When the B–vacancy complex (B_Ga–V_Ga) in zinc-blende GaAs (F4̄3m) (charge -1, spin 1, about Cs symmetry, nucleus: As with 4 Ga at 2.45 to 2.48 Å, 4.07 Å from the atom with the most spin, mean of 2 alike) is calculated with r²SCAN on HSE06 geometries (remark: the isotropic part lacks core polarization; in a test radical the isotropic part was over 25% off the all-electron value), the ⁷⁵As isotropic hyperfine coupling constant a_iso is 9.82 MHz and the axial hyperfine interaction parameter b for ⁷⁵As (where A∥ = a + 2b) is 8.28 MHz.